{"formula": "Ag2CuIn", "sg": "P4/mmm", "xc": "DFT-PBEsol", "remark": "without LO-TO splitting", "highest zone-center phonon [cm⁻¹]": 175}
{"formula": "Zr4RuCu", "sg": "Cmmm", "case": "+1% biaxial strain in the (100) plane", "xc": "DFT (r2SCAN)", "remark": "without LO-TO splitting", "highest zone-center phonon [cm⁻¹]": 225}
{"formula": "W2Ti4C5Si", "sg": "P3m1", "xc": "PET-OMat-S (machine-learned potential)", "lowest optical phonon at the zone centre (negative if imaginary) [cm⁻¹]": 44.04}
{"formula": "ordered K0.5Na0.5BaBr3", "sg": "R3", "xc": "hybrid DFT (HSE06)", "lowest optical phonon at the zone centre (negative if imaginary) [cm⁻¹]": 42.30}
{"formula": "Zr2NbCo2", "sg": "Immm", "xc": "vdW-DF2", "formation energy [eV per atom]": -0.3}
{"formula": "ordered LiZn0.5Cd0.5InSe3", "sg": "P1", "xc": "DFT-PBEsol", "electron effective mass [electron masses]": 0.14}
{"formula": "ordered HgPbAs0.5PSb0.5", "sg": "C2", "xc": "SCAN+rVV10", "density of states within about 0.2 eV of the Fermi level [states/eV per atom]": 0.118}
{"formula": "Na3Ir3Se5S", "sg": "Cm", "xc": "DFT (r2SCAN)", "highest zone-centre vibration of the computed cell [cm⁻¹]": 301.2, "energy of mixing from NaIrS2 and NaIrSe2 in the R-3m structure [meV/atom]": 5.739}